- Fe2Ni9Ge (P4/mmm): r²SCAN vt (polycrystal) 3.399 km s⁻¹, Debye temperature from elastic constants 508.6 K